Task: estimate the DFT-r2SCAN result for MnBi2O6 (P42/mnm, no. 136).
Answer: magnetization M 0.3 μ_B/atom

Task: estimate the PW91 result for Ti2CrN3 (C2/c, no. 15).
Answer: magnetization M 0.3 μ_B/atom

Task: estimate the PBE+U result for Ag4MnNi3O8 (R-3m, no. 166).
Answer: magnetization M 0.4 μ_B/atom

Q: What does PBE+U give for SrGdMn2O5 (I4/mmm)?
A: The magnetization M is 0.2 μ_B/atom.